Simulation summary

the Ta-doped Σ7 (321)[$\bar{1}$11] symmetric tilt grain boundary of fcc Cu (substitutional solute on the Cu site, 1.05 atoms nm⁻²) was studied in r²SCAN, where its minimum Ta-Cu distance equals 2.56 Å, its Q$_{Bader}$ of solute Ta equals 1.25 e and its normal expansion relative to the clean grain boundary equals 0.02 Å.